We ran r2SCAN meta-GGA on LiYSe$_{2}$ (Cm) and found that its theoretical E$_{g}$^dir is 1.41 eV.